First-principles data

Crystal, Theory, Remark, Bond dissociation energy at 0 K [eV]
the gas-phase dissociation MoHF3 → MoHF2 + F, r2SCAN-D4//ωB97X-D3(BJ), not checked against measurements, 5.35